Computed values

* tetragonal TiMoSi4 [P4/mmm]: r²SCAN formation enthalpy -0.41 eV/atom
* tetragonal Be11CrO12 [P42/mmc]: r²SCAN+U formation enthalpy -2.94 eV/atom
* TlBaCu4Se4 [Cmmm]: r²SCAN formation enthalpy -0.69 eV/atom
* orthorhombic Hg2Cd [Pnnm]: r²SCAN formation enthalpy 0.00 eV/atom